{"compound": "LiFeP", "space_group": "P4/nmm", "system": "-3% uniaxial strain along [001]", "method": "PBEsol", "remark": "without LO-TO splitting", "top zone-centre optical mode [cm⁻¹]": 437}
{"compound": "ordered Mg0.8Hg0.2O", "space_group": "Immm", "method": "LDA", "Debye temperature from elastic constants [K]": 548.6}
{"compound": "ordered Na0.5Li0.5TaO3", "space_group": "Pmm2", "method": "PBE", "CBM effective mass [m_0]": 0.47}
{"compound": "Mg2ZrO4", "space_group": "Imma", "method": "rigid-ion Morse (force field)", "remark": "without LO-TO splitting", "top zone-centre optical mode [cm⁻¹]": 808}